Simulation summary

When wurtzite AlN with 25% Y on the cation sublattice, the Y atoms occupying only every other basal plane (fully relaxed Al36Y12N48 supercell) is calculated with r²SCAN (remark: the same calculation in r2SCAN+rVV10 missed its lab check), the electronic dielectric constant in the basal plane is 5.08 and the ε∞,∥ is 4.92. We ran LC-ωPBE-D3(BJ)/SMD//B3LYP-D4 on the aqueous oxidation of the Si-Si bond of SiF-Si at a corner of a ten-atom cage cut from silicon and capped with H, as on a (111) face (a cluster model of silicon) by H2O2 (stepwise oxidative pathway, 1 M etchant, 3 added explicit waters) (remark: this method missed its lab check; the change with temperature is unreliable) and found that its log10(k_Eyring/s⁻¹) per bond at 80 °C with 1 mol/L etchant is -4.4. We ran r2SCAN+rVV10 on Sn-doped BaTiO3 perovskite (1 Sn replacing Ti per 8 f.u.) (R3m, cell relaxed at zero pressure) (remark: not checked against measurements) and found that its average Ba bond length is 2.841 angstrom, its shortest bond distance involving barium is 2.768 angstrom, its Ba-site ECoN is 11.9, its largest barium shift from the ideal position is 0.10 angstrom, its average Ti bond length is 1.949 angstrom and its shortest bond distance involving titanium is 1.866 angstrom. When the dissociation of adsorbed Al(CH3CH(CH2)CH3)(Cp) into adsorbed Al(CH3CH(CH2)CH3) and adsorbed Cp on the Al/Co-terminated CoAl(110) surface is calculated with harmonic transition-state theory on RPBE//rev-vdW-DF2, the log10 of the site-normalized backward rate constant in s⁻¹ at unit coverages, 300 °C is 9.5.